According to r2SCAN+rVV10, AgInGeSe4 [I-4] has a ρ of 5.56 g/cm^3 and a cohesion energy of 3.37 eV atom⁻¹.
At the DFT-r2SCAN level, orthorhombic LaScSe3 [Pnma] shows a ρ of 5.38 g/cm^3, a signed distance to the hull of all other phases (positive above) of -10 meV atom⁻¹ and a cohesion energy of 5.29 eV atom⁻¹.
At the DFT-r2SCAN level, rhombohedral LaNiH6 [R-3m] shows a ρ of 4.72 g/cm^3, a signed distance to the hull of all other phases (positive above) of 123 meV atom⁻¹, a cohesion energy of 3.13 eV atom⁻¹ and a DOS at the Fermi level of 0.22 per eV per atom.
At the DFT-r2SCAN level, rhombohedral Li4BaSb2 [R-3m] shows a ρ of 3.90 g/cm^3, a signed distance to the hull of all other phases (positive above) of -12 meV atom⁻¹ and a cohesion energy of 2.85 eV atom⁻¹.
At the r2SCAN+rVV10 level, tetragonal K2ZnGeS4 [P4_2/nnm] shows a ρ of 3.18 g/cm^3 and a cohesion energy of 3.52 eV atom⁻¹.
According to DFT-r2SCAN, tetragonal SrCuSn2Ge [I4mm] has a ρ of 6.46 g/cm^3, a signed distance to the hull of all other phases (positive above) of 52 meV atom⁻¹, a cohesion energy of 3.55 eV atom⁻¹ and a DOS at the Fermi level of 0.21 per eV per atom.
According to DFT-r2SCAN, CeAuIn [F-43m] has a ρ of 9.12 g/cm^3, a signed distance to the hull of all other phases (positive above) of 112 meV atom⁻¹, a cohesion energy of 3.95 eV atom⁻¹ and a DOS at the Fermi level of 1.94 per eV per atom.
According to r2SCAN+rVV10, tetragonal Tl2CdSe4 [I-4] has a ρ of 6.78 g/cm^3, a signed distance to the hull of all other phases (positive above) of 42 meV atom⁻¹ and a cohesion energy of 2.78 eV atom⁻¹.